Computed values

Compound	Symmetry	Case	Method	Substitution energy [eV]
MgLaNO	Pca21	point defect Ga_Mg, 1 out of 8	r2SCAN+D3(BJ)	2.16